First-principles data

PBEsol ΔSCF on HSE06 geometries run on bilayer of a-ZrO2 on top of a-Al2O3, O atom (bonded to 4 Al at 1.80 to 2.04 Å; 4.4 Å from the defect's centre; 4.1 Å into the amorphous Al2O3 from the interface) at an O vacancy (charge +2; 3.1 Å into the amorphous Al2O3 from the interface) in a stack (remark: atoms' shifts narrowly missed their lab check; one small model of the interface; includes a wider rearrangement of the stack; atoms move off their sites; the defect has rebonded away from its first site; includes this model's interface dipole) finished: final-state (screening) part of the O 1s shift (relative to the mean line inside the amorphous ZrO2 without the defect) = 1.10 eV
r²SCAN ΔSCF on r²SCAN+rVV10 geometries run on hydroxylated wurtzite ZnO(0001) (5.6 bridging OH/nm²), surface O atom (bonded to H and Zn, and to Ga of the adsorbate; donating an H bond to O; 0.5 Å above the adsorbate-free surface's top heavy atom) beside the adsorbed product of the step O-H* + GaEt3 → O-GaEt2* + C2H6, at a coverage of 0.92/nm² (remark: its lab check passed, but had no case like this; the slab has an unscreened polarization field; the product may have lower forms) finished: final-state (screening) part of the O 1s shift (relative to the substrate's own line) = 1.06 eV
PBEsol ΔSCF on HSE06 geometries run on Al2O3/In0.5Ga0.5As(001) stack (cation-terminated substrate), O atom (bonded to 3 Al at 1.77 to 1.92 Å; 5.5 Å from the defect's centre; 5.2 Å into the amorphous Al2O3 from the interface) at an O vacancy (charge 0; 5.8 Å into the amorphous Al2O3 from the interface) in a stack (remark: atoms' shifts narrowly missed their lab check; one small model of the interface; the alloy is an ordered stand-in) finished: final-state (screening) part of the O 1s shift (relative to the same atom without the defect) = 0.03 eV
PBEsol ΔSCF on HSE06+D3(BJ) geometries run on non-crystalline HfO2 on top of a single MoS2 monolayer, O atom (bonded to 2 Hf at 1.99 to 2.02 Å with an angle of 153°; 1.7 Å from the defect's centre; 2.4 Å into the amorphous HfO2 from the interface) at an O vacancy (charge +2; 2.1 Å into the amorphous HfO2 from the interface) in a stack (remark: atoms' shifts narrowly missed their lab check; one small model of the interface) finished: final-state (screening) part of the O 1s shift (relative to the same atom without the defect) = -0.14 eV
PBEsol ΔSCF on HSE06 geometries run on bilayer of a-Al2O3 on top of a-In3GaZn2O8, O atom (bonded to 1 Al at 1.76 Å, 1 Ga at 1.99 Å and 1 In at 2.26 Å; 2.7 Å from the defect's centre; 0.6 Å into the amorphous In3GaZn2O8 from the interface) at an O vacancy (charge 0; 2.8 Å into the amorphous In3GaZn2O8 from the interface) in a stack (remark: atoms' shifts narrowly missed their lab check; one small model of the interface; includes a wider rearrangement of the stack) finished: final-state (screening) part of the O 1s shift (relative to the mean line inside the amorphous In3GaZn2O8 without the defect) = 0.39 eV
PBEsol ΔSCF on HSE06 geometries run on monoclinic HfO2(001) on amorphous SiO2, O atom (bonded to 3 Si at 1.77 to 1.81 Å; 4.0 Å from the defect's centre; 4.0 Å into the amorphous SiO2 from the interface) at an O vacancy (charge +2; 3.5 Å into the amorphous SiO2 from the interface) in a stack (remark: atoms' shifts narrowly missed their lab check; one small model of the interface; includes a wider rearrangement of the stack; atoms move off their sites; includes this model's interface dipole) finished: final-state (screening) part of the O 1s shift (relative to the mean line inside the monoclinic HfO2 without the defect) = 1.23 eV